RPBE predicts that a single Ga atom adsorbed on Mo(110) (remark: the same calculation in r2SCAN+rVV10 missed its lab check on metal adatoms) has an adsorption energy from the free atom (negative if bound) of -3.019 eV.

r2SCAN+rVV10 predicts that a single Al atom adsorbed on Cu(110) (remark: this method missed its lab check on metal adatoms) has an adsorption energy from the free atom (negative if bound) of -4.079 eV.

RPBE gives a single Ta adatom on Al(110) (remark: the same calculation in r2SCAN+rVV10 missed its lab check on metal adatoms; the adatom is metastable, as it's lower once it enters or rearranges the surface) an adsorption energy from the free atom (negative if bound) of -5.688 eV.

r2SCAN+rVV10 predicts that an isolated W adatom on 2 ML of pseudomorphic Ru on Ir(111) (remark: this method missed its lab check on metal adatoms; the program warned about an electronic state; the added element's arrangement is assumed) has an adsorption energy from the free atom (negative if bound) of -6.830 eV.

r2SCAN+rVV10 predicts that an adsorbed Ag monomer on compressively strained Au(111) (3%, biaxial) (remark: this method missed its lab check on metal adatoms) has an adsorption energy from the free atom (negative if bound) of -2.527 eV.

HSE06+D3(BJ)//r2SCAN+rVV10 predicts that a single Cr adatom on Si(111), with one F on each top Si atom (remark: the same calculation in r2SCAN+rVV10 missed its lab check on metal adatoms; the program warned about an electronic state; an idealized termination) has an adsorption energy from the free atom (negative if bound) of -1.282 eV.

r2SCAN+rVV10 gives a single Nb adatom on monolayer MoSe2 (remark: this method missed its lab check on metal adatoms) an adsorption energy from the free atom (negative if bound) of -2.172 eV.

HSE06+D3(BJ)//r2SCAN+rVV10 predicts that a single Cr atom adsorbed on clean InAs(110) (remark: the same calculation in r2SCAN+rVV10 missed its lab check on metal adatoms; the adatom is metastable, as it's lower once it enters or rearranges the surface; it lies within the top layers, so is no ordinary adatom) has an adsorption energy from the free atom (negative if bound) of -2.090 eV.

r2SCAN+rVV10 gives a single Mg adatom on Ru(10-10) (remark: this method missed its lab check on metal adatoms; the slab's magnetism may be an artefact) an adsorption energy from the free atom (negative if bound) of -3.003 eV.